DFT results

*SiI2N(C(CH3)(NCH3))(CH3) → *Me-amd + *SiI2 on CoSi(100) (Co/Si-term.), Me-amd: N,N'-dimethylacetamidinate by rev-vdW-DF2 (remark: further bonds break past the saddle) → N-Si bond length in the transition state (breaking bond) 2.37 Å, imaginary frequency of the transition state (magnitude, rigid slab) 71 cm^-1, net QTAIM charge on the adsorbate in the transition state -0.51 e, zero-point energy contribution to the forward activation barrier -0.04 eV
reaction Si(CH3)(N(C(CH3)(NCH3))(CH3))* → Me-amd* + SiCH3* on Ru(0001), Me-amd: N,N'-dimethylacetamidinate by rev-vdW-DF2 → N-Si bond length in the transition state (breaking bond) 2.56 Å, imaginary frequency of the transition state (magnitude, rigid slab) 56 cm^-1, net QTAIM charge on the adsorbate in the transition state 0.19 e, zero-point energy contribution to the forward activation barrier 0.00 eV
reaction SiN(C(CH3)(NCH3))(CH3)* → Me-amd* + Si* on Ni/Si-terminated NiSi(111), Me-amd: N,N'-dimethylacetamidinate by rev-vdW-DF2 (remark: the surface itself rearranges) → N-Si bond length in the transition state (breaking bond) 2.10 Å, imaginary frequency of the transition state (magnitude, rigid slab) 47 cm^-1, net QTAIM charge on the adsorbate in the transition state -0.46 e, zero-point energy contribution to the forward activation barrier -0.04 eV
reaction SiN(CH3)2* + H* → HN(CH3)2* + Si* on Ru/Si-terminated CsCl-type RuSi(110) by rev-vdW-DF2 (remark: the saddle is only one stage's, and another may be higher; DFT didn't follow the whole path) → N-Si bond length in the transition state (breaking bond) 1.85 Å, forming N-H bond distance at the TS 1.46 Å, imaginary frequency of the transition state (magnitude, rigid slab) 1131 cm^-1, net QTAIM charge on the adsorbate in the transition state 0.28 e, zero-point energy contribution to the forward activation barrier -0.05 eV
the reaction SiH2N(C(CH3)(NCH3))(CH3)* → Me-amd* + SiH2* on Si-terminated CoSi2(111), Me-amd: N,N'-dimethylacetamidinate by rev-vdW-DF2 → N-Si bond length in the transition state (breaking bond) 2.33 Å, imaginary frequency of the transition state (magnitude, rigid slab) 138 cm^-1, net QTAIM charge on the adsorbate in the transition state -0.36 e, zero-point energy contribution to the forward activation barrier -0.02 eV